First-principles data

2H-tungsten sulfoselenide by r2SCAN+rVV10 -> mass density 8.45 g cm⁻³, energy relative to competing phases 7 meV/atom, cohesion energy 5.48 eV per atom
Ge₂TeO₆ (P3̄1m) by r2SCAN+rVV10 -> mass density 6.25 g cm⁻³, energy relative to competing phases 105 meV/atom, cohesion energy 4.59 eV per atom
BaSr₃Si₂O₈ (P2₁) by DFT (r2SCAN) -> mass density 4.82 g cm⁻³, energy relative to competing phases 6 meV/atom, cohesion energy 6.11 eV per atom
Ho₃Fe₆Cu₂Sn₄ (P6₃mc) by DFT-PBEsol -> mass density 9.39 g cm⁻³, energy relative to competing phases 153 meV/atom, DOS at the Fermi level 0.79 per eV per atom
W2Mn3Os (P63/mmc) by DFT (r2SCAN) -> mass density 14.74 g cm⁻³, energy relative to competing phases 113 meV/atom, cohesion energy 5.57 eV per atom, DOS at the Fermi level 0.73 per eV per atom
Ag₃SeS₂ (I4̄m2) by DFT (r2SCAN) -> mass density 5.49 g cm⁻³, energy relative to competing phases 214 meV/atom, cohesion energy 2.72 eV per atom, DOS at the Fermi level 0.91 per eV per atom
Ti3SiC3 (P63/mmc) by DFT (r2SCAN) -> mass density 4.44 g cm⁻³, energy relative to competing phases 114 meV/atom, cohesion energy 6.68 eV per atom, DOS at the Fermi level 0.42 per eV per atom
ZrTe2S (P21/m) by r2SCAN+D4 -> mass density 5.61 g cm⁻³, energy relative to competing phases 56 meV/atom, DOS at the Fermi level 0.17 per eV per atom
CeHfO₄ (C2/c) by DFT (r2SCAN) -> mass density 8.29 g cm⁻³, cohesion energy 7.32 eV per atom
ZnGa₄ON₄ (R3m) by DFT (r2SCAN) -> mass density 6.03 g cm⁻³, energy relative to competing phases 13 meV/atom, cohesion energy 4.32 eV per atom
Zr₆BeAl₃C₈ (Pm) by r2SCAN+rVV10 -> mass density 5.63 g cm⁻³, energy relative to competing phases 32 meV/atom, cohesion energy 7.02 eV per atom, DOS at the Fermi level 0.12 per eV per atom
CaV₂O₆ (calcium metavanadate) (C2/m) by r2SCAN+U -> mass density 3.57 g cm⁻³, energy relative to competing phases 7 meV/atom